Crystal  Symmetry  Case  Method  Remark  Relaxation volume Ω$_{rel}$ of an interstitial sulfur atom [Å³]
trigonal Ir$_{3}$Si$_{2}$  P$\bar{3}$m1, #164  S in an interstitial position  r²SCAN  with one Si atom pushed out of its site  10.0